Relaxed structures from a DFT study of the aqueous cleavage of the Si-N bond of SiF2-NH in the ring SiF2NH(SiH2NH)3 (a cluster model of silicon nitride) by HF with H3O⁺; 3 further explicit waters, its parts already together

They can include metastable forms and fragments. Learned potentials proposed many of the starting structures.

The reactants' complex (3 F, 20 H, 4 N, 4 O and 4 Si atoms, charge +1, singlet), relaxed in B3LYP-D4 in a continuum of water:
35
pbc="F F F"
F -0.122 2.723 -2.908
Si 0.557 1.578 -2.003
F 1.731 2.383 -1.254
N -0.458 0.998 -0.775
Si -1.843 -0.007 -0.807
N -1.472 -1.595 0.044
Si -0.271 -2.787 -0.708
N 0.202 -2.247 -2.25
Si 1.567 -1.266 -2.68
N 1.117 0.375 -3.043
F 2.392 2.08 2.157
O 2.046 -0.255 1.697
O -0.437 -0.891 2.511
O -0.156 2.796 1.511
O -1.767 1.337 3.15
H -0.37 1.557 0.095
H -2.936 0.555 0.004
H -2.24 -0.365 -2.176
H -2.368 -2.083 0.203
H 0.866 -2.781 0.222
H -1.024 -4.051 -0.756
H -0.441 -2.469 -3.016
H 2.229 -1.788 -3.891
H 2.439 -1.298 -1.485
H 1.273 0.662 -4.012
H -0.957 -0.096 2.821
H 2.082 -0.431 0.743
H 2.256 1.081 1.948
H 1.128 -0.508 1.99
H -0.495 -1.552 3.218
H -1.126 -1.362 1.02
H 0.784 2.692 1.773
H -0.275 3.736 1.31
H -2.658 1.319 2.767
H -1.253 1.959 2.578

The products' complex (3 F, 20 H, 4 N, 4 O and 4 Si atoms, charge +1, singlet), relaxed in B3LYP-D4 in a continuum of water:
35
pbc="F F F"
F 2.202 1.467 2.229
Si 0.68 1.882 1.786
F 0.526 2.827 3.167
N 0.937 0.824 0.204
Si 1.772 -0.781 0.289
N 1.455 -1.626 1.739
Si 0.021 -2.511 2.128
N -1.308 -1.752 1.314
Si -2.435 -2.364 0.209
N -1.888 -1.922 -1.499
F 0.551 3.198 0.827
O 2.386 2.366 -1.836
O -1.491 0.808 -1.424
O -0.67 0.986 2.125
O 0.063 1.962 -3.308
H 0.014 0.733 -0.263
H 1.248 -1.536 -0.867
H 3.208 -0.479 0.157
H 2.116 -1.476 2.505
H 0.033 -3.913 1.645
H -0.111 -2.495 3.603
H -1.363 -0.744 1.521
H -3.756 -1.718 0.292
H -2.479 -3.835 0.213
H -2.559 -2.21 -2.225
H 1.488 1.402 -0.461
H -0.983 -2.347 -1.747
H 2.628 3.281 -1.624
H -1.005 1.28 -2.151
H -1.762 -0.876 -1.581
H -0.24 2.804 -3.681
H -2.232 1.381 -1.175
H -1.131 1.232 2.942
H 0.9 2.175 -2.833
H 3.187 1.975 -2.22

An intermediate (3 F, 20 H, 4 N, 4 O and 4 Si atoms, charge +1, singlet), relaxed in B3LYP-D4 in a continuum of water:
35
pbc="F F F"
F -2.481 -0.166 -2.23
Si -2.323 0.563 -0.723
F -3.791 1.257 -0.866
N -2.012 -0.925 0.075
Si -1.827 -1.198 1.748
N -0.17 -0.643 2.33
Si 0.385 1.115 2.401
N 0.821 1.653 0.846
Si 0.04 2.651 -0.303
N -0.964 1.615 -1.422
F -2.102 1.382 0.777
O 2.904 0.135 -0.581
O 0.997 -0.065 -2.542
O 0.578 -2.628 -1.78
O 1.665 -1.927 0.673
H 2.26 -2.56 1.104
H -2.773 -0.494 2.627
H -1.799 -2.65 2.003
H -0.048 -1.03 3.281
H 1.571 1.015 3.271
H -0.708 1.888 3.004
H 1.717 1.275 0.502
H 1.056 3.238 -1.197
H -0.842 3.668 0.283
H -1.367 2.198 -2.173
H 1.178 -0.001 -3.492
H -1.983 -1.757 -0.514
H -0.3 0.979 -1.937
H 2.361 0.114 -1.406
H 0.779 -1.019 -2.367
H 0.551 -1.163 1.75
H -0.342 -2.923 -1.704
H 3.831 0.131 -0.863
H 2.247 -1.227 0.278
H 0.89 -2.5 -0.854

An intermediate (3 F, 20 H, 4 N, 4 O and 4 Si atoms, charge +1, singlet), relaxed in B3LYP-D4 in a continuum of water:
35
pbc="F F F"
F 2.071 1.65 -1.042
Si 0.997 0.485 -0.521
F -0.199 -0.6 0.032
N -0.242 1.913 -0.056
Si -1.615 1.54 1.093
N -2.902 0.782 0.267
Si -3.086 -0.758 -0.512
N -2.38 -0.845 -2.097
Si -0.799 -1.123 -2.671
N 0.285 0.307 -2.307
F 2.038 -0.775 -0.869
O 0.22 -3.127 1.18
O 1.558 -1.367 2.769
O 1.627 0.62 1.162
O 3.871 1.858 1.581
H -0.64 2.362 -0.891
H -1.033 0.752 2.188
H -2.077 2.862 1.565
H -3.674 1.423 0.069
H -4.542 -0.945 -0.7
H -2.511 -1.818 0.335
H -3.019 -0.534 -2.834
H -0.833 -1.198 -4.146
H -0.131 -2.291 -2.079
H -0.192 1.16 -2.625
H 0.339 2.654 0.357
H 1.111 0.252 -2.919
H -0.004 -2.401 0.569
H 1.01 -1.184 3.548
H 1.571 -0.181 1.805
H 4.193 1.71 2.485
H 1.092 -2.096 2.283
H 2.514 1.088 1.305
H 4.589 1.545 1.007
H 0.794 -3.718 0.669

An intermediate (3 F, 20 H, 4 N, 4 O and 4 Si atoms, charge +1, singlet), relaxed in B3LYP-D4 in a continuum of water:
35
pbc="F F F"
F -0.414 -3.334 0.165
Si -0.356 -1.833 0.932
F 0.005 -2.55 2.351
N 1.087 -1.4 -0.114
Si 0.708 -0.716 -1.76
N -0.035 0.815 -1.587
Si -1.671 1.275 -1.687
N -2.374 1.424 0.013
Si -2.944 -0.119 0.853
N -1.948 -1.427 0.4
F -0.222 -0.302 1.698
O 1.7 2.746 -0.202
O 2.751 -3.671 -0.56
O -0.3 2.451 1.646
O 2.972 0.518 0.797
H 1.722 -0.709 0.355
H 2.021 -0.61 -2.418
H -0.207 -1.666 -2.411
H 0.608 1.572 -1.3
H -1.837 2.628 -2.242
H -2.482 0.244 -2.354
H -3.166 2.087 -0.012
H -2.936 0.231 2.281
H -4.3 -0.324 0.314
H -2.401 -2.13 -0.184
H 3.506 -3.472 -1.135
H 1.014 2.853 0.497
H 2.104 3.618 -0.325
H 2.294 -4.403 -1.003
H -1.659 1.903 0.62
H 1.674 -2.254 -0.272
H -0.496 2.993 2.425
H -0.063 1.566 1.983
H 3.034 0.616 1.759
H 2.612 1.379 0.475

An intermediate (3 F, 20 H, 4 N, 4 O and 4 Si atoms, charge +1, singlet), relaxed in B3LYP-D4 in a continuum of water:
35
pbc="F F F"
F -1.687 -0.548 -2.419
Si -1.819 0.451 -1.03
F -1.966 1.459 0.407
N -1.582 -0.884 0.045
Si -1.592 -0.795 1.742
N -0.142 0.169 2.363
Si -0.008 2.016 2.316
N 0.618 2.579 0.837
Si -0.098 2.955 -0.7
N -0.512 1.492 -1.568
F -3.338 0.878 -1.46
O 0.894 -3.332 -0.028
O 1.693 -0.083 -1.476
O 0.538 -2.134 -2.56
O 1.947 -1.049 0.875
H 1.645 -1.975 0.651
H -2.754 -0.159 2.382
H -1.346 -2.14 2.299
H -0.011 -0.105 3.35
H 0.99 2.261 3.375
H -1.336 2.524 2.683
H 1.636 2.676 0.843
H 0.956 3.626 -1.496
H -1.246 3.87 -0.533
H -0.408 1.548 -2.584
H 1.86 -0.402 -0.511
H -1.374 -1.795 -0.36
H 0.881 0.548 -1.454
H 1.448 -4.126 -0.074
H 0.788 -2.494 -3.426
H 0.703 -0.23 1.88
H -0.343 -1.717 -2.673
H 0.758 -3.055 -0.961
H 2.841 -1.125 1.244
H 1.368 -0.904 -1.982

An intermediate (3 F, 20 H, 4 N, 4 O and 4 Si atoms, charge +1, singlet), relaxed in B3LYP-D4 in a continuum of water:
35
pbc="F F F"
F 1.756 2.201 -1.742
Si 1.038 0.972 -0.85
F 0.166 -0.223 -0.011
N -0.364 2.236 -0.328
Si -1.432 1.786 1.079
N -2.636 0.671 0.609
Si -2.614 -0.982 0.082
N -2.198 -1.203 -1.589
Si -0.723 -1.215 -2.449
N 0.046 0.44 -2.45
F 2.205 -0.164 -1.355
O 0.227 -1.265 3.369
O 2.42 -0.524 2.184
O 1.899 1.364 0.609
O 3.015 -2.187 0.295
H -0.963 2.51 -1.116
H -0.534 1.316 2.141
H -2.102 3.046 1.468
H -3.556 1.107 0.501
H -4.008 -1.463 0.214
H -1.705 -1.77 0.936
H -3.014 -1.199 -2.204
H -1.021 -1.5 -3.868
H 0.291 -2.14 -1.923
H -0.668 1.128 -2.719
H 0.137 3.103 -0.093
H 0.729 0.488 -3.217
H -0.364 -1.688 2.723
H 2.431 -2.96 0.239
H 1.558 -0.805 2.646
H 2.669 -1.267 1.53
H 2.201 0.298 1.568
H 2.656 1.954 0.485
H 2.719 -1.587 -0.423
H -0.26 -0.477 3.662

An intermediate (3 F, 20 H, 4 N, 4 O and 4 Si atoms, charge +1, singlet), relaxed in B3LYP-D4 in a continuum of water:
35
pbc="F F F"
F 0.591 -2.586 -1.827
Si 0.975 -1.48 -0.622
F 1.811 -0.478 -1.697
N 0.051 -2.633 0.655
Si -1.757 -2.55 0.545
N -2.356 -1.095 1.235
Si -2.367 0.521 0.682
N -0.822 1.45 1.137
Si 0.498 0.606 2.049
N 1.558 -0.219 0.894
F 2.396 -2.307 -0.234
O 2.774 1.902 -0.835
O -0.867 1.001 -2.953
O -0.488 -0.592 -0.733
O 0.209 2.728 -1.09
H 0.355 -2.507 1.628
H -2.127 -2.811 -0.852
H -2.244 -3.642 1.417
H -2.871 -1.232 2.108
H -2.642 0.786 -0.731
H -3.35 1.228 1.532
H -1.112 2.258 1.711
H 1.242 1.672 2.739
H -0.101 -0.38 2.954
H 2.108 0.504 0.396
H 0.361 -3.588 0.434
H 2.267 -0.743 1.426
H 2.801 1.171 -1.48
H 3.6 2.396 -0.947
H -0.241 0.849 -3.676
H -0.472 1.73 -2.421
H -0.418 1.906 0.263
H -0.626 -0.131 -1.593
H 1.187 2.579 -1.035
H 0.079 3.689 -1.078

An intermediate (3 F, 20 H, 4 N, 4 O and 4 Si atoms, charge +1, singlet), relaxed in B3LYP-D4 in a continuum of water:
35
pbc="F F F"
F 2.23 2.429 0.429
Si 2.363 0.87 -0.143
F 3.95 1.032 -0.395
N 1.207 1.292 -1.507
Si 0.636 0.008 -2.708
N -0.357 -1.108 -1.904
Si -0.009 -2.465 -0.879
N 0.152 -2.061 0.8
Si 1.466 -1.559 1.75
N 1.785 0.242 1.484
F 2.408 -0.717 -0.707
O -2.44 -0.82 1.702
O -1.269 2.118 -0.496
O -2.945 0.023 -0.861
O -0.729 1.323 2.034
H 1.606 2.097 -2.016
H -0.149 0.807 -3.668
H 1.845 -0.569 -3.313
H -1.333 -0.793 -1.817
H -1.173 -3.374 -0.979
H 1.231 -3.113 -1.345
H -0.758 -1.9 1.254
H 2.731 -2.248 1.463
H 1.112 -1.604 3.182
H 0.884 0.74 1.734
H 0.324 1.698 -1.093
H -1.896 -0.047 1.983
H -3.146 -0.903 2.361
H 2.44 0.592 2.201
H -1.631 2.982 -0.744
H -1.967 1.444 -0.711
H -3.886 0.148 -1.055
H -2.902 -0.328 0.063
H -0.819 1.997 2.724
H -0.962 1.767 1.179

An intermediate (3 F, 20 H, 4 N, 4 O and 4 Si atoms, charge +1, singlet), relaxed in B3LYP-D4 in a continuum of water:
35
pbc="F F F"
F 1.703 -2.711 -0.744
Si 1.357 -1.39 0.238
F 2.208 -2.059 1.532
N -0.271 -1.984 0.687
Si -1.17 -1.571 2.056
N -2.292 -0.159 1.614
Si -3.122 -0.332 -0.017
N -2.044 0.124 -1.255
Si -0.842 -0.779 -2.088
N 0.789 -0.463 -1.384
F 1.118 0.062 1.107
O 3.254 1.921 -0.452
O -0.597 2.131 1.307
O 3.088 -0.661 -0.281
O 0.67 2.496 -1.138
H -0.509 -2.893 0.29
H -2.125 -2.632 2.429
H -0.421 -1.054 3.214
H -2.991 -0.03 2.361
H -4.278 0.578 0.046
H -3.481 -1.758 -0.095
H -2.094 1.11 -1.526
H -1.12 -2.22 -2.05
H -0.746 -0.274 -3.473
H 0.846 0.564 -1.258
H -0.529 2.784 2.021
H 3.798 -0.973 0.304
H 0.097 2.597 -0.347
H 1.491 -0.67 -2.105
H 0.179 1.543 1.408
H -1.747 0.739 1.599
H 3.177 0.354 -0.34
H 3.868 2.209 -1.145
H 0.375 3.157 -1.782
H 2.363 2.244 -0.735
